Computed values

According to hybrid DFT (HSE06), beta-BaZn2P2 has a theoretical lowest direct bandgap of 0.93 eV.